DFT results

## dissociation of an isolated CHFClI molecule into CFClI and H⁻ upon capture of a free electron
ωB97M-V//ωB97X-D3(BJ) results
remark: not checked against measurements
thermodynamic threshold (T = 0 K): 3.30 eV

## the gas-phase dissociative electron attachment e⁻ + SiCl3(SH) → SiCl2(SH)⁻ + Cl
ωB97M-V//ωB97X-D3(BJ) results
remark: not checked against measurements
thermodynamic threshold (T = 0 K): 1.92 eV

## the gas-phase dissociative electron attachment e⁻ + MoH2Cl2 → MoHCl2 + H⁻
ωB97M-V//ωB97X-D3(BJ) results
remark: not checked against measurements
thermodynamic threshold (T = 0 K): 1.71 eV

## gas-phase dissociative ionization e⁻ + InMe2(vinyl) → InMe2 + C2H3⁺ + 2 e⁻
r2SCAN-D4//ωB97X-D3(BJ) results
remark: not checked against measurements
thermodynamic threshold (T = 0 K): 11.52 eV

## gas-phase dissociative ionization e⁻ + GeMe(NH2) → GeMe⁺ + NH2 + 2 e⁻
r2SCAN-D4//ωB97X-D3(BJ) results
remark: not checked against measurements
thermodynamic threshold (T = 0 K): 10.77 eV

## gas-phase dissociative ionization e⁻ + FeCpH(CO)2 → FeH(CO)2⁺ + Cp + 2 e⁻
ωB97M-V//ωB97X-D3(BJ) results
remark: not checked against measurements; a ground state's spin is unsure; a structure keeps a stray imaginary mode
thermodynamic threshold (T = 0 K): 11.27 eV

## the gas-phase dissociative electron attachment e⁻ + RuOF3 → RuOF2⁻ + F
CCSD(T)//ωB97X-D3(BJ) results
remark: not checked against measurements; some of this molecule's thresholds have a large triples correction
thermodynamic threshold (T = 0 K): 0.36 eV

## gas-phase electron-impact dissociative ionization CFCl₂Br + e⁻ → Br⁺ + CFCl₂ + 2e⁻
r2SCAN-D4//ωB97X-D3(BJ) results
thermodynamic threshold (T = 0 K): 14.20 eV

## dissociative (e,2e) ionization of gas-phase SiH(NH₂)₃ to NH₂⁺ and neutral SiH(NH₂)₂
r2SCAN-D4//ωB97X-D3(BJ) results
remark: not checked against measurements
thermodynamic threshold (T = 0 K): 15.51 eV

## gas-phase dissociative ionization e⁻ + CoCp(PH3) → Co(PH3)⁺ + Cp + 2 e⁻
r2SCAN-D4//ωB97X-D3(BJ) results
remark: not checked against measurements
thermodynamic threshold (T = 0 K): 10.06 eV

## gas-phase dissociative electron attachment e⁻ + RhMe → Rh⁻ + CH3
PBE0-D3(BJ)//ωB97X-D3(BJ) results
remark: not checked against measurements; a ground state's spin is unsure; an atom's spin-orbit lowering may be too small
thermodynamic threshold (T = 0 K): 1.42 eV

## the gas-phase ion-pair formation e⁻ + TiF2Cl2 → TiF2Cl⁺ + Cl⁻ + e⁻
CCSD(T)//ωB97X-D3(BJ) results
remark: not checked against measurements; some of this molecule's thresholds have a large triples correction
thermodynamic threshold (T = 0 K): 9.72 eV

## reaction Ga(OH)(g) + e⁻ → Ga⁺(g) + OH(g) + 2e⁻
B2GP-PLYP-D3(BJ)//ωB97X-D3(BJ) results
remark: not checked against measurements
thermodynamic threshold (T = 0 K): 10.65 eV

## O⁻ + SbOF⁺ ion-pair channel of gas-phase SbO₂F under electron impact
r2SCAN-D4//ωB97X-D3(BJ) results
remark: not checked against measurements
thermodynamic threshold (T = 0 K): 11.02 eV

## gas-phase dissociative ionization e⁻ + InBr3(PMe3) → InBr2(PMe3) + Br⁺ + 2 e⁻
ωB97M-V//ωB97X-D3(BJ) results
remark: not checked against measurements
thermodynamic threshold (T = 0 K): 15.17 eV

## gas-phase dissociative electron attachment e⁻ + PhOMe → Ph⁻ + OCH3, parent molecule: anisole
r2SCAN-D4//ωB97X-D3(BJ) results
remark: not checked against measurements
thermodynamic threshold (T = 0 K): 3.13 eV

## gas-phase ion-pair formation e⁻ + CuCp(PH3) → Cu(PH3)⁺ + Cp⁻ + e⁻
ωB97M-V//ωB97X-D3(BJ) results
remark: not checked against measurements
thermodynamic threshold (T = 0 K): 7.56 eV

## Cl⁻ + ReO₂Cl⁺ ion-pair channel of gas-phase ReO₂Cl₂ under electron impact
r2SCAN-D4//ωB97X-D3(BJ) results
remark: not checked against measurements
thermodynamic threshold (T = 0 K): 9.45 eV

## Cl⁻ + Au(NH₃)⁺ ion-pair channel of gas-phase AuCl(NH₃) under electron impact
r2SCAN-D4//ωB97X-D3(BJ) results
remark: not checked against measurements
thermodynamic threshold (T = 0 K): 7.83 eV

## the gas-phase ion-pair formation e⁻ + Zn(NEtMe) → Zn⁺ + NEtMe⁻ + e⁻
ωB97M-V//ωB97X-D3(BJ) results
remark: not checked against measurements
thermodynamic threshold (T = 0 K): 9.21 eV

## gas-phase ion-pair formation e⁻ + 1,4-C6H4F2 → C6H4F⁺ (SMILES Fc1cc[c]cc1) + F⁻ + e⁻, parent molecule: 1,4-difluorobenzene
PBE0-D3(BJ)//ωB97X-D3(BJ) results
remark: not checked against measurements
thermodynamic threshold (T = 0 K): 10.73 eV

## Cl⁻ + In(SiCl₃)Cl⁺ ion-pair channel of gas-phase In(SiCl₃)Cl₂ under electron impact
PBE0-D3(BJ)//ωB97X-D3(BJ) results
remark: not checked against measurements
thermodynamic threshold (T = 0 K): 7.30 eV

## electron-attachment-induced fragmentation of vapor-phase SnH₂(AsH₃) into SnH(AsH₃)⁻ and neutral H
B2GP-PLYP-D3(BJ)//ωB97X-D3(BJ) results
remark: not checked against measurements
thermodynamic threshold (T = 0 K): 1.85 eV

## the gas-phase dissociative electron attachment e⁻ + GaMe(OiPr) → GaMe + OiPr⁻
r2SCAN-D4//ωB97X-D3(BJ) results
remark: not checked against measurements
thermodynamic threshold (T = 0 K): 0.77 eV